Simulation summary

low-density a-InGaZnO4 model with ρ = 4.75 g·cm⁻³, In atom (with a share of the trapped electrons; neighbours O at 2.16, 2.19 and 2.30 Å; nearest metal In at 2.90 Å; 3.25 Å from the defect) at an O vacancy holding one H (charge -1; as H on metal; the missing O was bonded to 2 In and 1 Ga; nearest metals Ga at 1.8 Å, In at 2.2 Å, Zn at 2.7 Å, Ga at 3.0 Å and In at 3.2 Å); r2SCAN ΔSCF (remark: not checked against measurements; a learned potential made the glass; it may ionize in a larger cell; metals trap two of the electrons, and in HSE06 such forms are almost never as stable as charge +1; without the cell's charged background, about 0.2 eV higher per unit of positive charge); ΔEB(In 3d) with respect to the pristine-film In average -0.65 eV